DFT results

## monoclinic KHTeOF$_4$ in P2$_1$
r2SCAN meta-GGA results
ε$_∞$: 2.24
ionic contribution to the dielectric constant: 3.81
real part of the refractive index: 1.50
birefringence magnitude: 0.062
below-gap reflectance: 0.040
electronic part of the polarisability (α$_{el}$): 8.63 Å³ per formula unit

## trigonal BaBiRuO$_6$ in P312, 600 K
r2SCAN meta-GGA results
κ$_{ph}$: 1.9 W/m-K
lattice thermal conductivity κ$_l$ in the absence of isotopic disorder: 1.9 W/m-K
phonon thermal conductivity κ$_{ph}$ in grains of size 100 nm: 1.6 W/m-K
thermal diffusivity of the lattice: 0.79 mm²/s
constant-volume volumetric heat capacity ρc_v: 2.38 MJ/(m³ K)
specific-heat-weighted anharmonic phonon linewidth in percent of frequency: 3.3

## CsTh2(PO4)3 in C2/c
r2SCAN meta-GGA results
wavenumber ν̃ of the most intense IR line: 1076 cm^-1
IR intensity of the most intense mode: 2646 km/mol
ΣI_IR: 15137 km/mol
ω$_{LO}$,max: 1181 cm^-1

## rhombohedral AlCrO$_3$ in R$\bar{3}$
r2SCAN+U results
phonon free energy F$_{ph}$(50 K): 86 meV per atom
phonon free energy F$_{ph}$(100 K): 86 meV per atom
phonon free energy F$_{ph}$(200 K): 82 meV per atom
phonon free energy F$_{ph}$(298 K): 73 meV per atom
phonon free energy F$_{ph}$(600 K): 13 meV per atom
phonon free energy F$_{ph}$(1000 K): -120 meV per atom

## trigonal Sm$_2$O$_2$(CN$_2$) in P$\bar{3}$m1, 300 K
r2SCAN meta-GGA results
median mean free path of heat carriers: 29 nm
median v$_g$ of heat-carrying phonons: 2.7 km/s
median τ$_{ph}$ (heat carriers): 10 ps

## tetragonal CdZnGe$_2$P$_4$ in I$\bar{4}$
r2SCAN+SOC results
undoped electrical conductivity over relaxation time at 900 K: 0.0022 ×10¹⁸ per Ω m s

## monoclinic SrYAuTe$_3$ in P2$_1$/m
r2SCAN+SOC results
remark: The undoped crystal's own electrons and holes change the coefficient by 10 μV/K or more up to 10¹⁸ per cm³ at 600 K and up to 10¹⁹ at 900 K, and the second set's often at heavier doping and lower temperature too. Those values hang on the gap, and on giving electrons and holes the same relaxation time. r2SCAN usually makes a gap too narrow. HSE06 gives these bands a gap of 0.79 eV
intrinsic carrier concentration at 300 K: 6.1e+14 cm⁻³
intrinsic carrier concentration at 600 K: 2.3e+17 cm⁻³
intrinsic carrier concentration at 900 K: 2.3e+18 cm⁻³

## tetragonal MnFe$_4$SiB$_2$ in I4/mcm, 300 K
r2SCAN meta-GGA results
median mean free path of heat carriers: 48 nm
median v$_g$ of heat-carrying phonons: 3.7 km/s
median τ$_{ph}$ (heat carriers): 13 ps